DFT results

1. orthorhombic SnGeN2 (Ima2, No. 46), -2.25% biaxial strain in the (001) plane: GLLB-SC hole conductivity effective mass (directional harmonic mean) 0.589 m_0
2. cubic K2TaNbO6 (Fm-3m, No. 225), -1.6% biaxial strain in the (001) plane: DFT-PBE average volume per atom 13 Å³ per atom
3. CsCl-type MnRh: optB88-vdW density of states within about 0.2 eV of the Fermi energy 0.849 states/eV per atom, spin polarisation in the vicinity of the Fermi level 76.03 %, Voigt–Reuss–Hill shear modulus 80.33 GPa, Young's modulus E in the Hill approximation 210.8 GPa, C11 262.9 GPa, C12 148.5 GPa
4. tetragonal TaSbO5 (I4mm, No. 107): DFT-PBE computed bandgap 1.9 eV
5. Nb3MoS8 (Cm): PBE+D3(BJ) average volume per atom 18 Å³ per atom
6. orthorhombic Ga2AlAs3 (Imm2, No. 44), +1.6% biaxial strain in the (001) plane: PET-OMat-S (machine-learned potential) lowest ω_opt(Γ) (< 0 if imaginary) 77.49 cm^-1
7. Ti3ZrO8 (P-4m2): DFT (LDA) m_e* 0.73 m_0
8. Mn9Zn3O16 (C2): DFT-r2SCAN magnetization M 0.2 μB/atom